Simulation summary

r2SCAN+rVV10 run on Tl5VO5 (thallium vanadium oxide) [P1] finished: cell volume per atom = 20.2 Å³ per atom
r2SCAN+rVV10 run on intermetallic LiNbIrGa [F-43m] finished: cell volume per atom = 14.2 Å³ per atom
PBEsol run on Ge1 Si1 Tc4 [P4/mmm] finished: cell volume per atom = 13.4 Å³ per atom
r2SCAN+rVV10 run on Cs2SnCl4 [I4/mmm] finished: cell volume per atom = 37.0 Å³ per atom
r2SCAN+U run on K4ZnMnV4O14 [C2/m] finished: cell volume per atom = 16.8 Å³ per atom
r²SCAN run on Y3Ge7 (yttrium germanide) [C2/m] finished: cell volume per atom = 21.0 Å³ per atom
HSE06+D3 run on (SOF3)(BF4) [P3m1] finished: cell volume per atom = 19.1 Å³ per atom
r2SCAN+rVV10 run on Ca1 Mg1 Na1 O1 Sb1 [Pmmm] finished: cell volume per atom = 18.8 Å³ per atom
r2SCANh run on Al1 N1 O2 Zn2 [Cmc21] finished: cell volume per atom = 11.2 Å³ per atom
r²SCAN run on CrTc2C2 (chromium technetium carbide) [P63/mmc] finished: cell volume per atom = 10.1 Å³ per atom
r²SCAN run on Cr1 N1 O1 V1 [Pmm2] finished: cell volume per atom = 9.3 Å³ per atom
r2SCAN+rVV10 run on CsYHf2Te6 (cesium yttrium hafnium telluride) [Cmc21] finished: cell volume per atom = 41.6 Å³ per atom